We ran r2SCAN meta-GGA on Fe2 O8 Sr3 Tl1 (space group Pmm2) and found that its formation energy per atom is -2.2 eV atom⁻¹.
We ran DFT (PBE) on HfOS (space group P213) and found that its total magnetic moment per atom is 0.0 μ_B/atom.
When ordered Mg0.5Zn0.5Rh (space group Fm-3m) is calculated with r2SCAN meta-GGA, the ρ_calc is 8.80 g cm⁻³, the decomposition energy ΔE_d (compound minus competing phases) is 1 meV/atom, the cohesion energy is 3.97 eV atom⁻¹ and the N(E_F) is 0.48 per eV per atom.
We ran r2SCAN+rVV10 on Cl6 Ni1 Pt1 (space group R-3) and found that its computed bandgap energy is 1.2 eV.
When Bi1 Mg1 Na1 (space group P4/nmm) is calculated with HSE06 hybrid DFT, the computed bandgap energy is 0.8 eV.
We ran r2SCAN meta-GGA on Cu2 La1 O4 Rb1 (space group P4/mmm) and found that its average volume per atom is 15 Å^3/atom.
When F6 K1 Ni1 Rh1 (space group F-43m) is calculated with r2SCAN+U, the ρ_calc is 4.15 g cm⁻³ and the decomposition energy ΔE_d (compound minus competing phases) is 46 meV/atom.
We ran r2SCAN meta-GGA on IrB (space group Cmcm) (no spin) and found that its bulk modulus B_0 is 215 GPa.
We ran HSE06 hybrid DFT on Mg1 O6 Pb1 Te2 (space group P3m1) and found that its computed smallest direct gap is 4.40 eV.
We ran HSE06 hybrid DFT on O4 Rb3 V1 (space group I-42m) and found that its computed bandgap energy is 5.1 eV.
When CsCuWS4 (space group I-4) is calculated with r2SCAN+rVV10, the ρ_calc is 4.61 g cm⁻³, the decomposition energy ΔE_d (compound minus competing phases) is -16 meV/atom and the cohesion energy is 4.55 eV atom⁻¹.
We ran r2SCAN meta-GGA on KMgP (space group P63/mmc) and found that its total magnetic moment per atom is 0.0 μ_B/atom.
We ran r2SCAN meta-GGA on Eu2ZnH4Br2 (space group C2/c) and found that its ρ_calc is 5.54 g cm⁻³, its decomposition energy ΔE_d (compound minus competing phases) is 36 meV/atom and its cohesion energy is 2.99 eV atom⁻¹.
When Cs2 F12 Pd3 Zr1 (space group R-3m) is calculated with r2SCAN meta-GGA, the ρ_calc is 4.40 g cm⁻³, the decomposition energy ΔE_d (compound minus competing phases) is 73 meV/atom and the cohesion energy is 4.15 eV atom⁻¹.
When Mg1 Pd2 Si2 (space group I4/mmm) is calculated with r2SCAN meta-GGA, the total magnetic moment per atom is 0.0 μ_B/atom.
When Ba1 O6 Ru1 Sr2 (space group P21) is calculated with r2SCAN meta-GGA, the total magnetic moment per atom is 0.0 μ_B/atom.
When perovskite SrCeO3 is calculated with HSE06 hybrid DFT, the computed bandgap energy is 4.2 eV.
We ran r2SCAN+U on Fe3 La4 O12 (space group C2) and found that its formation energy per atom is -2.6 eV atom⁻¹.
When C2 F6 Hg1 (space group R-3m) is calculated with r2SCAN+rVV10, the ρ_calc is 4.51 g cm⁻³, the decomposition energy ΔE_d (compound minus competing phases) is 253 meV/atom and the cohesion energy is 3.85 eV atom⁻¹.
When Ba1 Ca1 Li1 (space group P63/mmc) is calculated with r2SCAN meta-GGA, the total magnetic moment per atom is 0.2 μ_B/atom.
We ran r2SCAN+U+rVV10 on Be1 Cl4 Cr1 (space group I4/mcm) and found that its average volume per atom is 27 Å^3/atom.
When Ge4 Np3 Rh4 (space group Immm) is calculated with r2SCAN meta-GGA, the total magnetic moment per atom is 0.0 μ_B/atom.
When Hf1 Pa1 U1 (space group P63/mmc) is calculated with r2SCAN meta-GGA, the total magnetic moment per atom is 0.0 μ_B/atom.
When Li1 Mn1 Na1 O2 (space group P3m1) is calculated with r2SCAN meta-GGA, the formation energy per atom is -1.8 eV atom⁻¹.